DFT (LDA) gives Ti3S2Se3Te (space group P3m1) a calculated band gap of 0.00 eV.

DFT (PBEsol) gives B1 Br2 Mg1 O3 Rb1 Zn1 (space group R3, #146) a shear modulus (Hill average) of 12.34 GPa, a Young's modulus (Hill average) of 32.84 GPa, an elastic constant C11 of 82.22 GPa, an elastic constant C12 of 33.57 GPa and an elastic constant C13 of 18.94 GPa.

PBEsol+D3(BJ) predicts that Al1 B2 N3 (space group I-4m2, #119) (+2.25% biaxial strain parallel to (110)) has a volume of 7.4 Å³ per atom.

vdW-DF-C09 predicts that ordered Cd0.4Zn0.6Se0.8Te0.2 (space group Imm2, #44) has an energy of formation of -0.49 eV per atom.

r²SCAN+rVV10 gives MoTaNbC3 (space group P-3m1) a density of states within about 0.4 eV of the Fermi level of 0.407 states/eV per atom.

vdW-DF3-opt2 gives NaHf2N3 (space group P-3m1) (-0.5% biaxial strain in the (0001) plane) a volume of 12.5 Å³ per atom.

MVS predicts that CaPbHf2O6 (space group Imm2) has a hole mass (harmonic mean over directions) of 1.468 m_e.

PET-OMAD-S (machine-learned potential) gives Cu2 Ga1 Ge1 La1 (space group I4mm, #107) a bulk modulus of 90 GPa.

OFR2 gives Bi1 La1 Na2 Te4 (space group P2/m, #10) a calculated band gap of 1.45 eV.

N12 gives ordered Cs0.25Rb0.5K0.25H (space group P4/mmm, #123) (-3% biaxial strain parallel to (001)) (remark: without LO-TO splitting) a top optical phonon of 771 cm⁻¹.

hybrid DFT (HSE06) gives Au3 La2 Zn1 (space group Pmm2, #25) (remark: doubtful: it includes the strain energy of another functional's geometry) an energy of formation of -0.78 eV per atom.

optB88-vdW predicts that Ni2PtAg3Bi6 (space group R-3) (+0.5% biaxial strain in the (0001) plane) has a density of states within about 0.4 eV of the Fermi level of 0.410 states/eV per atom.

DFT (PBEsol) gives KAuC2 (space group P4/mmm) a highest zone-centre vibration of the computed cell of 1990 cm⁻¹.

LDA (VWN) gives Rh2SnPb3 (space group Pn-3m) (remark: doubtful: it includes the strain energy of another functional's geometry) an energy of mixing from RhSn2 and RhPb2 in the Fm-3m structure of 19.93 meV/atom.

MACE-MPA-0 (machine-learned potential) predicts that Mo2 Si3 Ti1 (space group Amm2, #38) (uniaxial strain ε = -0.75% along [010]) has a volume of 14.1 Å³ per atom.

PET-OMAD-S (machine-learned potential) gives C1 Ru1 Ta1 (space group P-62m, #189) (remark: without LO-TO splitting) a top optical phonon of 513 cm⁻¹.